* amorphous SiO2 with 4.1 OH per nm², band of the Si-O stretch of OH bonded to Si (mixed with the motion of the slab's own bonds; the lower in wavenumber of 2 such; 2 modes per cell) at the reacting site after the step O-H* + O-HfBr3* → (O)2HfBr2* + HBr (earlier: HfBr4 binds at O-H and loses Br as HBr), 1.5 nm² cell: PBEsol (remark: one small patch, and a learned potential made the glass; the product may have lower forms) mean length of the stretching bonds 1.627 Å